First-principles data

r2SCAN+rVV10 run on T-phase (P42/nmc) ZrO2 (110) film with 6 layers of metal ions and vacuum on both sides, HF adsorbed on both surfaces at 2 per 26 Å² each, indexed to lattice parameters 3.6, 3.6 and 5.2 Å (remark: not checked against measurements) finished: mean bond length of F bound to 2 cations (at the surface) = 2.21 Å, mean Bader charge of F bound to 2 cations (at the surface) = -0.78 e, mean bond length of OH bound to 2 cations (at the surface) = 2.17 Å, mean Bader charge of OH bound to 2 cations (at the surface) = -0.64 e
r2SCAN+rVV10 run on a free-standing (111) film of 5 cation layers cut from polar orthorhombic (Pca21) HfO2, polar axis c, with 2 × (F⁻ added on the positive face and O replaced by F on the negative face) per 45 Å² cell (remark: not checked against measurements) finished: mean bond length of F bound to 2 cations (at the polarization's negative face) = 2.15 Å, mean Bader charge of F bound to 2 cations (at the polarization's negative face) = -0.78 e, mean bond length of O bound to 3 cations (at the polarization's negative face) = 2.15 Å, mean Bader charge of O bound to 3 cations (at the polarization's negative face) = -1.32 e, mean bond length of O bound to 4 cations (at the polarization's negative face) = 2.17 Å, mean Bader charge of O bound to 4 cations (at the polarization's negative face) = -1.33 e
r2SCAN+rVV10 run on slab model of the orthorhombic Pca21 Hf0.5Zr0.5O2 (001) surface (free-standing, 8 cation layers), 2 O removed per 26 Å² on each side and 2 F added for each one removed, polar axis along [001], Hf and Zr on alternating planes, faces identified by the as-cut polarization (remark: not checked against measurements; the film left that phase as it relaxed, and what it became depends on the search) finished: mean bond length of F bound to 2 cations (at the polarization's positive face) = 2.11 Å, mean Bader charge of F bound to 2 cations (at the polarization's positive face) = -0.75 e, mean bond length of O bound to 3 cations (at the polarization's positive face) = 2.07 Å, mean Bader charge of O bound to 3 cations (at the polarization's positive face) = -1.29 e
r2SCAN+rVV10 run on (001) slab in vacuum with 6 cation layers cleaved from bulk θ-Al2O3 (space group C2/m), indexed on a 11.8 × 2.9 × 5.6 Å cell, 2×1 cell, with 1 × (O replaced by 2 F) on each face per 34 Å² cell (remark: not checked against measurements) finished: mean bond length of F bound to 2 cations (at the surface) = 1.84 Å, mean Bader charge of F bound to 2 cations (at the surface) = -0.88 e, mean bond length of O bound to 2 cations (at the surface) = 1.75 Å, mean Bader charge of O bound to 2 cations (at the surface) = -1.60 e, mean bond length of O bound to 3 cations (at the surface) = 1.83 Å, mean Bader charge of O bound to 3 cations (at the surface) = -1.66 e